DFT results

compound & space group & system & functional & remark & result \\
\hline
amorphous InGaZnO4 (cooled at 270 K/ps) & - & interstitial H (charge 0; as H on metal; nearest metals Zn at 1.8 Å, In at 2.1 Å, In at 2.7 Å, Ga at 3.2 Å and In at 3.5 Å) & r²SCAN & not checked against measurements; a learned potential made the glass; the structure isn't a minimum in HSE06; this form is never the stable one in HSE06 & standard deviation of the whole ESR pattern from In, Ga and H hyperfine splittings 30.9 mT; standard deviation of the whole ESR pattern from In, Ga and H hyperfine splittings (without the nucleus that adds most) 14.6 mT; participation ratio of the spin (as a share of a cell of about 170 atoms) 0.049 \\
quartz (SiO₂) & P3₂21, #154 & (Oᵢ + Ge(Si)) complex, q = +2, S = 1, approximate C1 symmetry & PBEsol on HSE06 geometries & - & net spin on all the Ge atoms 0.00 electrons; net spin on all the O atoms 1.98 electrons; net spin on all the Si atoms 0.03 electrons \\